r²SCAN predicts that MgHg₄STe₂Se₂ (Pm) has a ΔH_mix relative to MgHg₄SSe₄ (R3m) and MgHg₄STe₄ (R3m) of 6.819 meV/atom.